Calculated properties

orthorhombic AgAl₄CoSc₂ [Amm2, orthorhombic] / SevenNet-0 (machine-learned potential) / energy of formation: -0.48 eV per atom
rhombohedral Cu₂Rh₂Zn [R3̄m, rhombohedral] / optB88-vdW (remark: doubtful: it includes the strain energy of another functional's geometry) / energy of formation: 0.01 eV per atom
orthorhombic BiPd₂ [Cmc2₁, orthorhombic] / HSE06 hybrid DFT / energy of formation: -0.44 eV per atom
tetragonal Mo₈W [I4/mmm, tetragonal] / HSE06 hybrid DFT (remark: doubtful: it includes the strain energy of another functional's geometry) / energy of formation: 0.00 eV per atom
HfTe2 [P63/mmc] / r2SCAN+D3(BJ) / energy of formation: -0.84 eV per atom
trigonal AuGa₂PdZr₂ [P3m1, trigonal], P3m1 order with 25% unlike pairs / DFT (PBEsol) / energy of formation: -0.72 eV per atom
tetragonal HfPd₉Sn₂ [P4/mmm, tetragonal] / HSE06 hybrid DFT / energy of formation: -0.81 eV per atom
orthorhombic Ca₄O₁₁Zr₄ [Amm2, orthorhombic] / r2SCAN meta-GGA / energy of formation: -3.40 eV per atom
MnPt7 [Cmmm] / DFT (PBEsol) / energy of formation: -0.16 eV per atom
Pb2Ge2SSe3 [Cmmm] / r2SCAN meta-GGA / energy of formation: -0.33 eV per atom
tetragonal Ba₂Ca₄O₈Ti [I4/mmm, tetragonal] / DFT (PBEsol) / energy of formation: -2.88 eV per atom
InSbSe2 [R-3m] / HSE06 hybrid DFT (remark: doubtful: it includes the strain energy of another functional's geometry) / energy of formation: -0.27 eV per atom
tetragonal Pd₃Sb₄Sr₂Zr [P4̄m2, tetragonal] / MACE-MPA-0 (machine-learned potential) / energy of formation: -0.78 eV per atom
orthorhombic ordered MgSb₀.₅As₁.₅ [Cmc2₁, orthorhombic] / DFT (PBEsol) / energy of formation: -0.18 eV per atom
Zn3Sb2 [P-3m1] / DFT (PBEsol) / energy of formation: 0.07 eV per atom [experiment: Zn3Sb2 (phase not stated): formation enthalpy -30.5 kJ/mol (298 K)]
monoclinic SSnZn [P2₁/m, monoclinic] / r2SCAN meta-GGA (remark: doubtful: it includes the strain energy of another functional's geometry) / energy of formation: -0.14 eV per atom
tetragonal AlAs₂Cu₂Hf₂Si [P4̄m2, tetragonal] / PET-OMat-S (machine-learned potential) / energy of formation: -0.46 eV per atom
tetragonal Ir₂V₃ [P4/mmm, tetragonal] / r2SCAN meta-GGA / energy of formation: -0.46 eV per atom
In4AlP3Sb2 [I-4m2] / WC (remark: doubtful: it includes the strain energy of another functional's geometry) / energy of formation: -0.14 eV per atom
orthorhombic Co₄Ni₂Pd₃ [Immm, orthorhombic] / MACE-MPA-0 (machine-learned potential) / energy of formation: 0.06 eV per atom
tetragonal CoTi₅Zn₄ [P4/mmm, tetragonal] / r2SCAN+rVV10 / energy of formation: -0.23 eV per atom
orthorhombic Pb₃S₄Zn [Pmn2₁, orthorhombic] / HSE06 hybrid DFT / energy of formation: -0.54 eV per atom
monoclinic ordered Hf₀.₅Zr₀.₅GeO₄ [Pm, monoclinic] / r2SCAN meta-GGA / energy of formation: -2.74 eV per atom
tetragonal ordered InAlSb₀.₅P₂.₅ [I4̄m2, tetragonal] / r2SCAN+SOC / energy of formation: -0.26 eV per atom